When boron replacing silicon at site 10, surrounded by 5 Ti, 2 Ge and 2 Si, in an amorphous Ti0.33(Si,Ge)0.67 film contacting Si0.5Ge0.5 (sample 3) is calculated with r²SCAN, the volume increase due to the dopant is -5.32 Å3, the residual energy E_res after removing the dopant is 0.00046 eV and the magnitude of the volume change remaining once the dopant is removed is 0.21 Å3.
We ran r2SCAN (VASP, unrelaxed) on the Sb-for-Si substitution in layer 1 of a-Ti0.50(Si,Ge)0.50/Si0.5Ge0.5 interface sample 11 (site 2, NN: 2 Ge + 2 Si) and found that its energy change on segregation from the bulk is -1.09 eV and its shift in the Schottky barrier for electrons is -0.565 eV.
When oxygen adsorbed on Pd(111) after dosing 1 L O2 at 700 K is calculated with PET-MAD (a learned potential), the Ead of the most recently adsorbed O atoms is -2.23 eV and the adsorption energy averaged over all adsorbed O atoms is -2.21 eV.
When substitutional B on Si site 1 of plane 2, with 4 Si nearest neighbors, in sample 1 of an amorphous Ti0.33Si0.67 contact to Si is calculated with PET-MAD (a learned potential, unrelaxed), the energy change on segregation from the bulk is -0.134 eV.
When a Σ5 twist (100) grain boundary in Co, second form, with S in hole 1 and B in hole 2 and B in hole 3 is calculated with PET-OMATPES (a learned potential), the GB segregation energy E_seg per defect is -1.73 eV, the EGB is -1.09 J m⁻² and the grain boundary excess volume is 0.821 Å.
We ran PET-MAD (a learned potential) on the Σ17(530) W GB with S_i at site 1 and Cl_W at the tight site and found that its GB segregation energy E_seg per defect is -2.98 eV, its EGB is -0.799 J m⁻² and its grain boundary excess volume is 1.37 Å.
When S hopping along Si⁴⁺-NH(for O)-Si⁴⁺ in amorphous SiO2, model A (across 31: Si-O-Si 142°) is calculated with r2SCAN (VASP, relaxed), the formation energy with respect to the atom in crystalline silicon is 0.641 eV and the net energy change on hopping is -0.0963 eV.
When oxygen adsorbed on a single atomic layer of vanadium on rhodium (111) subjected to +1.5% strain is calculated with r2SCAN (our DFT code), the Ead of O at 1/4 ML coverage is -6.20 eV, the incremental adsorption energy of O from 1/4 to 1/2 ML coverage is -5.27 eV, the adsorption energy of oxygen on increasing the coverage from 1/2 to 1 ML is -4.21 eV and the perpendicular O vibrational frequency at 1/4 ML is 527 1/cm.
When Si migration via the Si⁰–Si¹⁺–O path at the Si(110)/SiO2 interface (model C, entry 47, Si–Si distance 2.35 Å, Si–O–Si angle 141°) under +3.2% strain is calculated with HSE06, the formation energy with respect to the atom in crystalline silicon is 4.17 eV, the net energy change on hopping is -1.63 eV and the diffusion barrier is 0.701 eV.
When chemisorbed O on 1 ML of Ru on Ir-covered Re(0001) strained by +8% is calculated with the mean of r2SCAN and BEEF-vdW, the Ead of O at 1/4 ML coverage is -3.41 eV, the perpendicular O vibrational frequency at 1/4 ML is 380 1/cm and the energy change on swapping the surface and subsurface layers under oxygen is 0.20 eV/atom.
When Ar hopping along O-Si⁴⁺-O at a Si(111)/SiO2 interface, model A (around 5: Si-O-Si 124° and 117°) at -2.4% strain is calculated with HSE06 (VASP, on relaxed structures), the formation energy with respect to the atom in crystalline silicon is -5.16 eV and the net energy change on hopping is -1.14 eV.
We ran r2SCAN (VASP, relaxed) on a-Ti0.33(Si,Ge)0.67/Si0.5Ge0.5 interface model 4 with S_Ge in plane 3 (site 3, first shell of 3 Ge and 1 Si) and found that its energy change on segregation from the bulk is -0.81 eV, its shift in the Schottky barrier for electrons is -0.220 eV and its volume increase due to the dopant is 1.67 Å3.